At the HSE06 on r2SCAN geometries level, an H atom (of a hydroxyl; nearest O at 0.975 and 1.94 Å; its O has Ga at 1.88 Å (which has 4 O), In at 2.15 Å (6 O)) at interstitial H (charge +1; as a hydroxyl; nearest metals Ga at 2.4 Å, Ga at 2.6 Å, In at 2.7 Å, Ga at 2.8 Å and Ga at 3.0 Å) in amorphous In-Ga-Zn oxide (In:Ga:Zn = 2:3:1) (remark: such values missed their lab check, which had only other elements; a learned potential made the glass) shows a ²H NMR quadrupolar coupling parameter C_Q of 0.260 MHz and an EFG asymmetry parameter η of 0.08.
According to LAK on r2SCAN geometries, an H atom (of a hydroxyl; nearest O at 0.997 and 1.69 Å; its O has In at 2.08 Å (which has 5 O), In at 2.10 Å (5 O)) at interstitial H (charge +1; as a hydroxyl; nearest metals Zn at 2.5 Å, In at 2.6 Å, In at 2.7 Å, In at 3.1 Å and Zn at 3.1 Å) in amorphous indium zinc oxide with an atomic In:Zn ratio of 2:1 (remark: such values missed their lab check, which had only other elements; a learned potential made the glass; includes a lasting rearrangement of the glass) has a ²H NMR quadrupolar coupling parameter C_Q of 0.197 MHz and an EFG asymmetry parameter η of 0.11.
According to LAK on r2SCAN geometries, an H atom (of a hydroxyl; nearest O at 0.973 and 2.18 Å; its O has In at 2.12 Å (which has 4 O), In at 2.32 Å (5 O), In at 2.60 Å (6 O)) at interstitial H (charge +1; as a hydroxyl; nearest metals In at 2.5 Å, In at 2.7 Å, In at 2.8 Å, Zn at 2.9 Å and Zn at 3.1 Å) in amorphous In-Ga-Zn-O (In:Ga:Zn = 2:1:3) (remark: such values missed their lab check, which had only other elements; a learned potential made the glass) has a ²H NMR quadrupolar coupling parameter C_Q of 0.280 MHz and an EFG asymmetry parameter η of 0.06.
According to LAK on r2SCAN geometries, an H atom (neighbours Zn at 1.64 Å (which has 3 O), Zn at 1.79 Å (4 O); nearest O at 2.77 and 2.79 Å) at interstitial H (charge -1; as H on metal; nearest metals Zn at 1.6 Å, Zn at 1.8 Å, Zn at 3.0 Å, Zn at 3.6 Å and Ga at 3.7 Å) in amorphous In-Ga-Zn-O (In:Ga:Zn = 3:1:2) (remark: such values missed their lab check, which had only other elements; a learned potential made the glass; usually not the lowest form at this charge; includes a lasting rearrangement of the glass) has a ²H NMR quadrupolar coupling parameter C_Q of 0.062 MHz and an EFG asymmetry parameter η of 0.29.
At the r2SCAN level, an H atom (of a hydroxyl; nearest O at 0.981 and 1.77 Å; its O has Ga at 1.88 Å (which has 4 O), Zn at 1.94 Å (4 O)) at interstitial H (charge +1; as a hydroxyl; nearest metals Zn at 2.3 Å, Zn at 2.3 Å, Ga at 2.4 Å, Zn at 2.5 Å and Ga at 3.0 Å) in amorphous gallium zinc oxide with an atomic Ga:Zn ratio of 1:1 (remark: such values missed their lab check, which had only other elements; a learned potential made the glass) shows a ²H NMR quadrupolar coupling parameter C_Q of 0.235 MHz and an EFG asymmetry parameter η of 0.07.
According to HSE06 on r2SCAN geometries, an H atom (neighbours Zn at 1.75 Å (which has 3 O), Zn at 1.78 Å (3 O), Zn at 2.18 Å (3 O); nearest O at 2.90 and 2.92 Å) at an O vacancy holding one H (charge +1; as H on metal; the missing O was bonded to 4 Zn; nearest metals Zn at 1.9 Å, Zn at 2.0 Å, Zn at 2.1 Å, Zn at 2.7 Å and Zn at 3.4 Å) in amorphous In-Zn oxide (In:Zn = 1:3) (remark: such values missed their lab check, which had only other elements; a learned potential made the glass; the sign means little, as η is near 1) has a ²H NMR quadrupolar coupling parameter C_Q of 0.034 MHz and an EFG asymmetry parameter η of 0.95.
At the HSE06 on r2SCAN geometries level, an H atom (neighbours Zn at 1.65 Å (which has 3 O), In at 1.95 Å (5 O); nearest O at 2.64 and 2.67 Å) at interstitial H (charge -1; as H on metal; nearest metals Zn at 1.7 Å, In at 2.0 Å, Zn at 2.7 Å, In at 2.8 Å and Zn at 2.9 Å) in amorphous indium zinc oxide with an atomic In:Zn ratio of 1:2 (remark: such values missed their lab check, which had only other elements; a learned potential made the glass; usually not the lowest form at this charge; includes a lasting rearrangement of the glass) shows a ²H NMR quadrupolar coupling parameter C_Q of 0.072 MHz and an EFG asymmetry parameter η of 0.06.
At the LAK on r2SCAN geometries level, an H atom (neighbours Ga at 1.65 Å (which has 3 O), Ga at 1.79 Å (2 O); nearest O at 2.54 and 2.60 Å) at an O vacancy holding one H (charge -1; as H on metal; the missing O was bonded to 2 Ga and 1 Zn; nearest metals Ga at 1.4 Å, Zn at 1.8 Å, Ga at 2.2 Å, Ga at 3.1 Å and Ga at 3.2 Å) in amorphous gallium zinc oxide with an atomic Ga:Zn ratio of 2:1 (remark: such values missed their lab check, which had only other elements; a learned potential made the glass; metals trap two of the electrons) shows a ²H NMR quadrupolar coupling parameter C_Q of 0.061 MHz and an EFG asymmetry parameter η of 0.52.
According to LAK on r2SCAN geometries, an H atom (neighbours Ga at 1.61 Å (which has 3 O), In at 2.09 Å (5 O); nearest O at 2.52 and 2.66 Å) at an O vacancy holding one H (charge +1; as H on metal; the missing O was bonded to 2 In and 1 Ga; nearest metals Ga at 1.9 Å, In at 2.3 Å, In at 2.6 Å, In at 3.2 Å and In at 3.4 Å) in amorphous indium gallium oxide with an atomic In:Ga ratio of 2:1 (remark: such values missed their lab check, which had only other elements; a learned potential made the glass) has a ²H NMR quadrupolar coupling parameter C_Q of 0.075 MHz and an EFG asymmetry parameter η of 0.23.
According to r2SCAN, an H atom (neighbours Ga at 1.58 Å (which has 4 O); nearest O at 2.45 and 2.55 Å) at an O vacancy with one H 2.2 Å away (charge -1; as H on metal; the missing O was bonded to 3 Ga; the metals nearest to the vacant site are Ga at 1.5 Å, Ga at 1.6 Å, Ga at 2.2 Å, In at 3.2 Å and Ga at 3.4 Å) in amorphous indium gallium oxide with an atomic In:Ga ratio of 1:5 (remark: such values missed their lab check, which had only other elements; a learned potential made the glass; metals trap two of the electrons, and in HSE06 such forms are almost never as stable as charge +1) has a ²H NMR quadrupolar coupling parameter C_Q of 0.066 MHz and an EFG asymmetry parameter η of 0.12.
At the HSE06 on r2SCAN geometries level, an H atom (of a hydroxyl; nearest O at 0.983 and 1.90 Å; its O has In at 2.13 Å (which has 5 O), In at 2.16 Å (5 O)) at interstitial H (charge -1; as a hydroxyl; nearest metals In at 2.4 Å, In at 2.7 Å, In at 2.7 Å, In at 3.0 Å and Ga at 3.2 Å) in amorphous In-Ga-Zn-O (In:Ga:Zn = 3:1:1) (remark: such values missed their lab check, which had only other elements; a learned potential made the glass; the structure isn't a minimum in HSE06; it may ionize in a larger cell; metals trap two of the electrons, and in HSE06 such forms are almost never as stable as charge +1) shows a ²H NMR quadrupolar coupling parameter C_Q of 0.245 MHz and an EFG asymmetry parameter η of 0.06.
According to LAK on r2SCAN geometries, an H atom (neighbours Ga at 1.55 Å (which has 4 O); nearest O at 2.74 and 2.83 Å) at an O vacancy holding one H (charge +1; as H on metal; the missing O was bonded to 2 In and 1 Ga; nearest metals Ga at 1.9 Å, In at 2.7 Å, Ga at 3.0 Å, Ga at 3.2 Å and In at 3.2 Å) in amorphous indium gallium oxide with an atomic In:Ga ratio of 1:2 (remark: such values missed their lab check, which had only other elements; a learned potential made the glass) has a ²H NMR quadrupolar coupling parameter C_Q of 0.080 MHz and an EFG asymmetry parameter η of 0.02.
At the LAK on r2SCAN geometries level, an H atom (of a hydroxyl; nearest O at 0.996 and 1.77 Å; its O has Ga at 1.86 Å (which has 5 O), In at 2.24 Å (6 O)) at interstitial H (charge +1; as a hydroxyl; nearest metals Ga at 2.4 Å, In at 2.6 Å, In at 2.8 Å, In at 2.9 Å and Zn at 3.2 Å) in amorphous In-Ga-Zn oxide (In:Ga:Zn = 10:1:1) (remark: such values missed their lab check, which had only other elements; a learned potential made the glass; includes a lasting rearrangement of the glass) shows a ²H NMR quadrupolar coupling parameter C_Q of 0.200 MHz and an EFG asymmetry parameter η of 0.07.
At the HSE06 on r2SCAN geometries level, an H atom (neighbours Ga at 1.66 Å (which has 3 O), Zn at 1.96 Å (4 O), In at 2.43 Å (5 O); nearest O at 2.54 and 2.58 Å) at an O vacancy holding one H (charge +1; as H on metal; the missing O was bonded to 2 In, 1 Ga and 1 Zn; nearest metals Ga at 1.9 Å, Zn at 2.1 Å, In at 2.3 Å, In at 2.7 Å and In at 3.2 Å) in amorphous In-Ga-Zn-O (In:Ga:Zn = 3:2:1) (remark: such values missed their lab check, which had only other elements; a learned potential made the glass) shows a ²H NMR quadrupolar coupling parameter C_Q of 0.063 MHz and an EFG asymmetry parameter η of 0.30.
According to LAK on r2SCAN geometries, an H atom (neighbours Ga at 1.55 Å (which has 3 O); nearest O at 2.48 and 2.59 Å) at an O vacancy holding one H (charge +1; as H on metal; the missing O was bonded to 3 Ga; nearest metals Ga at 1.6 Å, Ga at 2.0 Å, Ga at 3.0 Å, Ga at 3.1 Å and Zn at 3.3 Å) in amorphous gallium zinc oxide with an atomic Ga:Zn ratio of 5:1 (remark: such values missed their lab check, which had only other elements; a learned potential made the glass; includes a lasting rearrangement of the glass) has a ²H NMR quadrupolar coupling parameter C_Q of 0.078 MHz and an EFG asymmetry parameter η of 0.17.